- V5Se2S2 [C2/m, monoclinic], neutral v_V center (next to 2 S, 2 Se and 8 V), vs. pure elements, 27 atoms/cell: r2SCAN+rVV10+SOC (remark: doubtful: it includes the strain energy of another functional's geometry) formation energy E_f 1.8 eV
- Ca2LaFeO6 [R-3, rhombohedral], neutral V_Ca center, vs. pure elements, 40 atoms/cell: HSE (remark: not the ground state; doubtful: it includes the strain energy of another functional's geometry) formation energy E_f 8.9 eV
- NaNbS6 [Cc, monoclinic], neutral He_i center, vs. pure elements, 32 atoms/cell: DFT-LDA (remark: doubtful: it includes the strain energy of another functional's geometry) formation energy E_f 0.1 eV
- Na4AgI5 [R-3m, rhombohedral], neutral V_I center (site 2 of 3), vs. pure elements, 30 atoms/cell: HSE (remark: doubtful: it includes the strain energy of another functional's geometry) formation energy E_f 3.7 eV
- CdZnGeO4 [Cm], neutral Cd vacancy (5-fold site), 28-atom cell, from the pure elements: GGA-PBEsol formation energy E_f 4.1 eV
- Ca2AgBiSe4 [P2/m, monoclinic], neutral V_Ca center (site 2 of 2), vs. pure elements, 32 atoms/cell: GGA-PBEsol formation energy E_f 4.9 eV
- PbC4O4 [I41/amd], neutral O interstitial, 36-atom cell, from the pure elements: GGA-PBEsol formation energy E_f 2.7 eV
- MgPd6Zn5 [Cmmm, orthorhombic], neutral Mg_Zn center (site 3 of 3), vs. pure elements, 36 atoms/cell: r²SCAN formation energy E_f -0.3 eV
- Hf2GeSiO8 [C2, monoclinic], neutral V_O center (next to 1 Si), vs. pure elements, 24 atoms/cell: r²SCAN formation energy E_f 6.4 eV
- VTe2H [R3m, rhombohedral], neutral v_V center, vs. pure elements, 28 atoms/cell: r2SCAN+D3(BJ) formation energy E_f 3.9 eV
- HfZrS3Te [P2/m], neutral Hf vacancy (12-fold site), 24-atom cell, from the pure elements: PET-OMat-S+D3(BJ) (machine-learned potential) formation energy E_f 5.3 eV
- Ga6P3AsSb2 [P3m1, trigonal], neutral V_Ga center (site 4 of 6), vs. pure elements, 36 atoms/cell: HSE (remark: doubtful: it includes the strain energy of another functional's geometry) formation energy E_f 4.7 eV
- HfVMo14 [Cmmm], neutral Mo vacancy (site 6 of 6), 32-atom cell, from the pure elements: mBEEF (remark: doubtful: it includes the strain energy of another functional's geometry) formation energy E_f 3.3 eV
- WMo3S4Se2Te2 [P3m1, trigonal], neutral Se_S center (site 1 of 4), vs. pure elements, 36 atoms/cell: rev-vdW-DF2 formation energy E_f 0.5 eV
- CsFe2S3 [C2/m], neutral Fe vacancy, 24-atom cell, from the pure elements: HSE (remark: doubtful: it includes the strain energy of another functional's geometry) formation energy E_f 3.6 eV
- Hg3Zn5S5Se3 [P3m1, trigonal], neutral V_Se center (next to 4 Zn), vs. pure elements, 48 atoms/cell: HSE (remark: doubtful: it includes the strain energy of another functional's geometry) formation energy E_f 3.9 eV
- Hf3Fe2Ni [P4/mmm, tetragonal], neutral V_Ni center, vs. pure elements, 24 atoms/cell: r²SCAN formation energy E_f 1.4 eV
- CrCuAl [P4/nmm, tetragonal], neutral V_Cu center, vs. pure elements, 24 atoms/cell: HSE (remark: doubtful: it includes the strain energy of another functional's geometry) formation energy E_f 0.9 eV
- In4Ga4P3As5 [Pm, monoclinic], neutral V_Ga center (site 3 of 4), vs. pure elements, 32 atoms/cell: SevenNet-l3i5 (machine-learned potential) formation energy E_f 2.5 eV
- Sn2GeSi [P-6m2, hexagonal], neutral Li_i center, vs. pure elements, 32 atoms/cell: GGA-PBEsol formation energy E_f -0.3 eV
- Mn2Ga2Ge [P-3m1, trigonal], neutral Ge_Mn center, vs. pure elements, 30 atoms/cell: GGA-PBEsol formation energy E_f 0.6 eV
- Pb8S5SeTe2 [P2/m], neutral Te-on-S antisite (site 3 of 3), 32-atom cell, from the pure elements: DFT-LDA (remark: doubtful: it includes the strain energy of another functional's geometry) formation energy E_f 0.4 eV
- NbWMo6 [P4/mmm, tetragonal], neutral Mo_Nb center, vs. pure elements, 32 atoms/cell: HSE (remark: doubtful: it includes the strain energy of another functional's geometry) formation energy E_f 0.5 eV
- CaCu4Si3 [P4/mmm, tetragonal], neutral V_Ca center, vs. pure elements, 32 atoms/cell: PET-OMat-S (machine-learned potential) formation energy E_f 3.4 eV